First-principles data

[LDA on r2SCAN+rVV10 geometries] a shorted capacitor of polar (Pca21) Hf0.5Zr0.5O2 (001) between W(110) electrodes, 8 cation planes thick, ordered alloy, at +2% biaxial strain, bcc W strained to fit the film, abrupt single-domain model, polarization counted from cubic fluorite (remark: the same calculation in r2SCAN+rVV10 missed its lab check; includes any change in the interface's bonding): switching-induced shift of the electron injection barrier (P away from minus toward the electrode) = -0.30 eV
[TASK on r2SCAN+rVV10 geometries] zero-bias MIM junction of FE Hf0.5Zr0.5O2(111) (Pca2_1) with Ru(0001) on both sides, 6 cation monolayers, chemically ordered, hcp Ru epitaxially strained to the ferroelectric, atomically sharp interfaces, monodomain, P referenced to the Fm-3m fluorite phase (remark: the same calculation in r2SCAN+rVV10 missed its lab check; includes any change in the interface's bonding): switching-induced shift of the electron injection barrier (P away from minus toward the electrode) = -0.22 eV
[TASK on r2SCAN+rVV10 geometries] Pt(001)/P4mm-PbTiO3(001)/Pt(001) junction in short circuit, 17 cation planes thick, ending in TiO2, fcc Pt strained to fit the film, abrupt single-domain model, with Hf in place of all the outermost cations at its top interface, at the top electrode (remark: the same calculation in r2SCAN+rVV10 missed its lab check; includes any change in the interface's bonding): switching-induced shift of the electron injection barrier (P away from minus toward the electrode) = -1.16 eV